Calculated properties

Task: estimate the rev-vdW-DF2 with spin-orbit coupling result for a pair of parallel-oriented MoSi2N4 septuple layers stacked AbBcBbA BcCaCcB from bottom to top (at -4% biaxial strain, sites lettered from the bottom, anions in capitals) (remark: not checked against measurements).
Answer: valence-band maximum (VBM) at K vs. vacuum above the slab -5.942 eV, layer-resolved VBM weight (layer 1, numbered bottom to top) 100 %, layer-resolved VBM weight (layer 2, numbered bottom to top) 0.00 %, CBM at K vs. vacuum (top surface) -3.395 eV, proportion of the conduction-band-edge state localised in layer 1 from the bottom 0.00 % and proportion of the conduction-band-edge state localised in layer 2 from the bottom 100 %

Task: estimate the rev-vdW-DF2 result for a bilayer of ZrSSe (Se-Zr-S from the bottom) on ZrS2 in AbC BaC stacking (sites lettered from the bottom, anions in capitals, strained to a common lattice) (remark: not checked against measurements).
Answer: valence band maximum with respect to the top-surface vacuum level -5.949 eV and E_C − E_vac,top -5.507 eV